crystal & case & method & remark & log10 of the Ru(0001)/SiO$_2$ uptake rate ratio at 250 °C \\
\hline
bare Ru(0001) vs. a-SiO$_2$ (4.1 OH/nm²) & initial uptake of tricarbonyl(1,3-cyclohexadiene)ruthenium after the inhibitor bis(dimethylamino)dimethylsilane (100 Pa; a layer with a one-molecule gap in each cell wherever it stays), precursor partial pressure 10 Pa & transition-state theory on rev-vdW-DF2//r2SCAN+rVV10 (no better than guessing on published processes) & this method missed its lab check on sticking probabilities; first steps on ideal surfaces, not a film's selectivity; one patch of a glass that a learned potential made; the slab has a lower form; this approach missed its lab check on selectivity; uptake on Ru(0001) may be too high; uptake on SiO2 may be too high & 14.5 \\